Calculated properties

CCSD(T)//ωB97X-D3(BJ) gives the gas-phase dissociation SiH(NMe2)3 → SiH(NMe2)2 + NMe2 (remark: not checked against measurements) a bond dissociation energy at 0 K of 4.20 eV.

HSE06 on r²SCAN geometries gives a Ga atom (bonded to 4 O; 3.11 Å from the defect) at an O vacancy holding one H (charge -1; as H on metal; the missing O was bonded to 4 Zn; nearest metals Zn at 1.8 Å, Zn at 1.8 Å, Zn at 2.0 Å, Zn at 2.2 Å and Ga at 3.1 Å) in amorphous gallium zinc oxide with an atomic Ga:Zn ratio of 1:2 (remark: such values missed their lab check; a learned potential made the glass; it may ionize in a larger cell; metals trap two of the electrons, and in HSE06 such forms are almost never as stable as charge +1) a quadrupole coupling C_Q of ⁷¹Ga of 11.4 MHz.

LAK on r²SCAN geometries predicts that an O atom (bonded to 4 In; 2.66 Å from the defect) at an O vacancy holding two H (charge +2; as one H on metal and a hydroxyl; the missing O was bonded to 4 In; nearest metals In at 2.1 Å, In at 2.1 Å, In at 2.4 Å, In at 2.6 Å and In at 3.5 Å) in non-crystalline In₂O₃ (remark: such values missed their lab check; a learned potential made the glass) has a quadrupole coupling C_Q of ¹⁷O of -1.55 MHz.

transition-state theory on r²SCAN+rVV10 predicts that the reaction GaCH3* → Ga* + CH3* (decomposition of an adsorbed fragment; the group's CH3 moves to a surface Ge atom that is two bonds from its site) bridging the two atoms of one dimer (Si and Si) on otherwise adsorbate-free Si₀.₅Ge₀.₅(001) 2×1 surface, epitaxially strained to Si (−2.0%) (2.36 nm² simulation cell) (remark: this method missed its lab check on barriers; one random arrangement of the alloy; the surface rearranged as it relaxed) has a log10 of the rate constant of crossing the barrier in s⁻¹ (from the start of the path, 400 °C) of 5.3, a log10 of the rate constant of crossing the barrier in s⁻¹ (from the start of the path, 600 °C) of 7.0, a log10 of the rate constant of crossing the barrier in s⁻¹ (from the start of the path, 800 °C) of 8.0 and a log10 of the rate constant of crossing the barrier in s⁻¹ (from the start of the path, 1000 °C) of 8.7.

rev-vdW-DF2 on r²SCAN+rVV10 geometries predicts that a single H atom on free-standing single-layer 1H-WSe₂ with a monovacancy in the upper Se plane (remark: barely checked against measurements) has a binding energy (at its deepest site, against the free atom, positive if bound) of 2.58 eV and an energy relative to ½ H2 (at its deepest site) of -0.16 eV.

r²SCAN on HSE06 geometries predicts that C on Al's site next to Ga on Al's site in α-Al2O3 in R-3c (charge +3, spin 1, about C1 symmetry, nucleus: O with 4 Al at 1.89 to 2.05 Å, 4.49 Å from the atom with the most spin) (remark: in a test radical the isotropic part was over 25% off the all-electron value) has an isotropic ¹⁷O hyperfine coupling a of -21.6 MHz and an axial ¹⁷O hyperfine coupling b (A∥ = a + 2b) of -20.2 MHz.

optB88-vdW on rev-vdW-DF2 geometries predicts that an ordered monolayer of the carboxylic acid C7H5F9O2 (R-COOH → RCOO* + ½ H2, R = 1H,1H,2H,2H-perfluorohexyl) on bare Co(0001) (3.81 molecules per nm², 2 per cell) (remark: not checked against measurements; noisy by about 0.05 eV) has a work function of the uncoated surface of 5.23 eV.

r2SCAN meta-GGA gives an O atom (bonded to 1 Ga and 2 Zn; 3.27 Å from the defect) at an O vacancy (charge 0; the missing O was bonded to 2 Ga and 1 Zn; nearest metals Zn at 1.4 Å, Ga at 1.7 Å, Ga at 3.0 Å, Ga at 3.1 Å and Ga at 3.4 Å) in amorphous gallium zinc oxide with an atomic Ga:Zn ratio of 1:1 (remark: not checked against measurements; a learned potential made the glass; with the core hole its sign may differ) an initial-state O 1s binding-energy shift (relative to its element's mean in the defect-free film) of 0.03 eV and an initial-state O 1s binding-energy shift (relative to the same atom without the defect) of 0.04 eV.

r²SCAN+rVV10 predicts that W-substituted anatase TiO₂ with 2 of the Ti atoms replaced and 1 removed in every 16 formula units (most stable of the configurations tested, unstressed, C2 space group) (remark: not checked against measurements) has a shortest lattice constant of 3.798 Å, a middle lattice constant of 3.798 Å, a longest lattice constant of 9.426 Å, a volume per formula unit of 33.99 Å³ and a largest displacement from an ideal site of 0.35 Å.

RPBE//r²SCAN+rVV10 predicts that the reaction Si-H* + Mg(EtCp)2 → Si-Mg(EtCp)* + EtCpH (ligand exchange on a hydrogen-ended surface) on dimerized silicon (100)-(2×1) with one Si–H bond per dimer atom (computational cell spanning 1.18 nm^2) (remark: not checked against measurements) has an adsorption energy before reaction (negative if bound) of 0.49 eV, a reaction energy (from the separated reactants to the separated products) of 0.50 eV, a reaction energy (from the separated reactants to the adsorbed products, before desorption) of 1.19 eV and a desorption energy of the gaseous product of -0.69 eV.

RPBE//rev-vdW-DF2 predicts that the reaction Ru(cyclo[C(CHCH3)CHCHCHCH])(dmpd)* → Ru(dmpd)* + cyclo[C(CHCH3)CHCHCHCH]* on Ru(0001) (dmpd: 2,4-dimethylpentadienyl) (remark: an adsorbate's ring lies on the surface, and has nearly left its metal) has an activation barrier from the adsorbed reactant of 0.44 eV.

r2SCAN meta-GGA predicts that an O vacancy with added H near the interface of amorphous Al2O3 on amorphous SiO2 (0.5 Å into the amorphous Al2O3 from interface 2) (remark: one site in one model; shallow levels aren't counted; the passivant doesn't stay bonded at the defect; includes a wider rearrangement of the stack; probably a metastable form; its depth differs with its charge) has a stable charge with the Fermi level at the VBM of amorphous Al2O3 of 3 e and a stable charge with the Fermi level at the CBM of amorphous Al2O3 of -1 e.

r²SCAN on HSE06 geometries gives the B_{C}-P_{Si} associate in beta-CSi (3C polytype, charge +1, spin 1/2, about Cs symmetry, nucleus: C with 4 Si at 1.88 to 1.91 Å, 3.07 Å from the atom with the most spin, mean of 2 alike) (remark: probably depends on the cell's size) a net spin on the atom (in its Voronoi cell) of 0.080 electrons.

TASK gives interstitial H near the interface of amorphous HfO2 on amorphous SiO2 (0.1 Å into the amorphous HfO2 from interface 1, bonded to 1 O at charge +1, bonded to 1 Si at charge -1) (remark: one site in one model; includes a wider rearrangement of the stack; not converged with the cell's size; the same calculation in HSE06 missed its lab check) a transition level above valence band of amorphous HfO2 (+1/-1) of 2.91 eV.

HISS + one-dimensional multiphonon theory with HSE06 coupling predicts that an Al_{Y} center in C-type O₃Y₂ (Y sublattice position coordinated by 6 O atoms, mean separation 2.28 Å, total spin magnetization 2 μB (charge state +2), 1 μB (charge state +1)) (remark: the host also self-traps holes; such values missed their lab check badly, and real capture can be far faster) has a direct multiphonon capture cross-section at 300 K (hole capture at charge +1) of 4.3e-19 cm².

DFT (PBEsol) gives a single Sn adatom supported on a WS₂ monolayer sheet (unreacted adsorbed state) (remark: the same calculation in r2SCAN+rVV10 missed its lab check; the program warned about an electronic state) a binding energy against the free atom (positive if bound) of 1.02 eV.

r2SCAN meta-GGA predicts that a Re_{Ti} center in tetragonal O₃SrTi (net magnetization 0 μB (q = +3), 1 μB (q = +2)) (remark: the carrier changes its orbital on the way; depends on the cell's size; may include a distortion of the host itself; such barriers missed their lab check, and real ones can be far lower) has a Marcus capture barrier (electron capture at charge +3) of 0.00 eV, a classical capture barrier from the configuration-coordinate curves (hole capture at charge +2) of 0.20 eV and a Marcus capture barrier (hole capture at charge +2) of 0.24 eV.

r2SCAN meta-GGA predicts that Ni at the coincidence-site interface formed by Ru(0001) and low (α) quartz SiO₂(0001) with O termination (most stable solute position, Γ = 1/0.82 atoms/nm², 13:4 interface supercell, twisted by 13.9°, SiO₂ lattice strained -0.9% and -0.9%) (remark: an idealized interface, with no sites tried inside the SiO2) has a shortest Ni-O distance from the solute of 1.91 Å, a shortest Ni-Ru distance from the solute of 2.44 Å, a Bader charge of the Ni solute of 0.97 e, a Hirshfeld magnetic moment of the Ni solute of 1.09 μB and a Voronoi volume of the Ni solute of 11.5 Å³.

HISS gives an As dangling bond (backed by two Ga and one As) with Se in place of the As near the interface of Al2O3 on As-terminated GaAs(001) (interface 2: GaAs(001)/Al₂O₃, lower GaAs face, As termination, 1.2 Å into GaAs) (remark: one site in one model; the same calculation in HSE06 missed its lab check) a transition level above valence band of GaAs (0/-1) of 1.15 eV and a transition level above valence band of GaAs (-1/-2) of 1.23 eV.

harmonic transition-state theory on rev-vdW-DF2 gives IrCl(CO)₃* dissociation into IrCl(CO)₂* and CO* on Zn-precovered Ir(111) (15.5 Zn/nm²) (periodic surface cell of 1.03 square nanometres) (remark: this method missed its lab check on clean surfaces' barriers; it may split as it lands; the barrier may be too high, as the path starts above the reactants' lowest state; the path may rise further; only an estimate, as no saddle converged; may be too fast, as any rise to the separated fragments isn't counted; further bonds break past the saddle) a log10 of the forward rate constant in s⁻¹ (200 °C) of -1.7, a log10 of the forward rate constant in s⁻¹ (300 °C) of 0.8 and a log10 of the forward rate constant in s⁻¹ (400 °C) of 2.6.

r²SCAN+rVV10 gives Al/Mo-codoped HfO₂ in the antipolar Pbca phase, 12.5 cation% Al and 6.25 cation% Mo (unstressed, disorder represented by a single Hf₂₆Al₄Mo₂O₆₄ quasirandom cell) a mean Bader charge of Al of 2.59 e, a mean Bader charge of Hf of 2.73 e, a mean Bader charge of Mo of 2.84 e and a mean Bader charge of O of -1.36 e.

optB86b-vdW on r²SCAN geometries predicts that a Mnᵢ center in NNb in P-6m2, #187 (remark: not checked against measurements) has a solution energy (against bulk Mn) of 6.62 eV.

HSE06 on r²SCAN+rVV10 geometries gives antipolar orthorhombic ZrO₂ (Pbca) with 1.56% C substitution on the anion sublattice and 1.56% compensating vacancies on the O sublattice (Zr₃₂CO₆₂ cell at its equilibrium lattice parameters) (remark: not checked against measurements) an energy relative to the polar Pca21 phase of -3.8 meV per formula unit.

PBE0-D3(BJ)//ωB97X-D3(BJ) gives gaseous Ti(OMe)4(AsH3) (name: (arsine)tetramethoxotitanium) (remark: not checked against measurements) a vertical ionization energy of 9.06 eV, an adiabatic ionization energy (the cation is in loosely held pieces) of 7.09 eV, an adiabatic electron affinity (the anion is in loosely held pieces) of 0.47 eV and an anion vertical detachment energy (the anion is in loosely held pieces) of 1.31 eV.